Simulation summary

According to GGA-PBEsol, BaVPO6 (P312) (on the lattice of BaVAsO6) (remark: without LO-TO splitting) has a maximum zone-center phonon frequency (no LO-TO splitting) of 736 cm^-1.

At the r²SCAN level, SnGe2SiS8 (P-4) (remark: without LO-TO splitting) shows a maximum zone-center phonon frequency (no LO-TO splitting) of 531 cm^-1.

At the rVV10 level, W3MoSe2Te6 (P3m1) (+1.2% axial strain in the [1-100] direction) (remark: without LO-TO splitting) shows a maximum zone-center phonon frequency (no LO-TO splitting) of 275 cm^-1.

According to PET-OMat-S (machine-learned potential), Al4NP2As (P-4m2) (remark: without LO-TO splitting) has a maximum zone-center phonon frequency (no LO-TO splitting) of 498 cm^-1.

According to GGA-PBEsol, HfSi2GeO8 (Cmm2) (at a pressure of 3 GPa) (remark: without LO-TO splitting) has a maximum zone-center phonon frequency (no LO-TO splitting) of 897 cm^-1.

At the HSE level, MgLaAg2 (R-3m) (remark: without LO-TO splitting) shows a maximum zone-center phonon frequency (no LO-TO splitting) of 220 cm^-1.

According to HSE, Ba2OsBiO6 (R-3) (remark: not the ground state; without LO-TO splitting) has a maximum zone-center phonon frequency (no LO-TO splitting) of 756 cm^-1.

According to GGA-PBEsol, CaZn4O5 (C2/m) (remark: without LO-TO splitting) has a maximum zone-center phonon frequency (no LO-TO splitting) of 518 cm^-1.

At the r²SCAN level, GaAl2N3 (P3m1) (+1% biaxial strain in the (0001) plane) (remark: without LO-TO splitting) shows a maximum zone-center phonon frequency (no LO-TO splitting) of 789 cm^-1.

According to EAM (force field), Pt5Au (P4/mmm) (remark: without LO-TO splitting) has a maximum zone-center phonon frequency (no LO-TO splitting) of 147 cm^-1.

According to GGA-PBEsol, NaCuInGaTe4 (I-4) (remark: without LO-TO splitting) has a maximum zone-center phonon frequency (no LO-TO splitting) of 201 cm^-1.

At the GGA-PBEsol level, BaZnTe2O7 (Ama2) ((001) biaxial strain, ε∥ = -3%, ε⊥ = 0) (remark: without LO-TO splitting) shows a maximum zone-center phonon frequency (no LO-TO splitting) of 796 cm^-1.